{"formula": "Zn2MgN2", "sg": "P-3m1", "xc": "r²SCAN", "B0 [GPa]": 144}
{"formula": "α-quartz-type GaAsO4", "sg": "P3121", "xc": "r²SCAN", "B0 [GPa]": 38}
{"formula": "VSCl", "sg": "C2/m", "xc": "r2SCAN+U+rVV10", "B0 [GPa]": 34}
{"formula": "AlGaMgS4", "sg": "I-4", "xc": "r²SCAN", "B0 [GPa]": 45}
{"formula": "Mn2BaP2", "sg": "I4/mmm", "xc": "r²SCAN", "B0 [GPa]": 55}
{"formula": "Sr3Zn3Al2", "sg": "Cmcm", "xc": "r²SCAN", "B0 [GPa]": 36}
{"formula": "manganese(III) fluoride", "sg": "C2/c", "xc": "r2SCAN+U", "B0 [GPa]": 26}
{"formula": "In3AsSe6", "sg": "P-1", "xc": "r2SCAN+rVV10", "B0 [GPa]": 26}
{"formula": "MgZn7Te8", "sg": "F-43m", "xc": "r2SCAN+rVV10", "B0 [GPa]": 50}
{"formula": "FeDy6Te2", "sg": "P-62m", "xc": "r2SCAN+rVV10", "B0 [GPa]": 62}
{"formula": "Th4Si3S", "sg": "I4/mmm", "xc": "r2SCAN+rVV10", "B0 [GPa]": 99}
{"formula": "CrAgF4", "sg": "P21/c", "xc": "r²SCAN", "B0 [GPa]": 61}
{"formula": "Zr2NTe", "sg": "R3m", "xc": "r²SCAN", "B0 [GPa]": 143}
{"formula": "HfSrP2", "sg": "R-3m", "xc": "r²SCAN", "B0 [GPa]": 83}
{"formula": "Fe3ZrSi2", "sg": "Pmmn", "xc": "r²SCAN", "B0 [GPa]": 149}
{"formula": "AuRu2Sc3", "sg": "P4/mmm", "xc": "r²SCAN", "B0 [GPa]": 139}